Crystal & Space group & System & Functional & Remark & Surface energy [J/m^2] \\
\hline
RuO$_2$ & P4$_2$/mnm, no. 136 & (001) surface, t$_{film}$ = 6.2 Å & DFT-PBE & doubtful: it includes the strain energy of another functional's geometry & 1.6 \\
4H-ZnS & P6$_3$mc, no. 186 & (10-10) surface, t$_{film}$ = 16.7 Å & DFT (r2SCAN) & doubtful: it includes the strain energy of another functional's geometry & 0.6 \\
CoNiGeSi & Pmn2$_1$, no. 31 & (010) surface, t$_{film}$ = 15.8 Å & DFT-PBEsol & - & 2.4 \\
BeGePAs & R3m, no. 160 & (11-20) surface, t$_{film}$ = 7.5 Å & PET-OMat-S (machine-learned potential) & - & 0.7 \\
Cd$_3$ZnS$_2$Se$_2$ & Cm, no. 8 & (010) surface, t$_{film}$ = 8.3 Å & DFT-PBEsol & - & 0.3 \\
ordered Ta$_{0.5}$Nb$_{0.5}$Bi & Imm2, no. 44 & (010) surface, t$_{film}$ = 5.8 Å & DFT-PBE & - & 0.9 \\
ordered In$_{0.5}$Ga$_{0.5}$N & P3m1, no. 156 & (11-20) surface, t$_{film}$ = 10.1 Å & vdW-DF2 & doubtful: it includes the strain energy of another functional's geometry & 1.2 \\
Ba2PCl & R-3m & (11-20) surface, 4.6 Å film & DFT-PBE & doubtful: it includes the strain energy of another functional's geometry & 0.5 \\
RuIr & P-6m2 & (11-20) surface, 6.8 Å film & DFT-PBEsol & - & 3.7 \\
rock-salt SnSe & Fm-3m, no. 225 & (001) surface, t$_{film}$ = 17.8 Å & SevenNet-l3i5 (machine-learned potential) & - & 0.1 \\
PtPdSi & F-43m, no. 216 & (110) surface, t$_{film}$ = 10.1 Å & DFT-PBE & - & 1.2 \\
InAlAsSb & P3m1 & (11-20) surface, 13.0 Å film & DFT (LDA) & doubtful: it includes the strain energy of another functional's geometry & 0.6 \\